First-principles data

According to DFT (PBE), Ga$_{2}$ScAlO$_{6}$ (P1, #1) (remark: doubtful: it includes the strain energy of another functional's geometry) has a mixing energy relative to GaAlO$_{3}$ and GaScO$_{3}$ in the Cm structure of 3.891 meV per atom.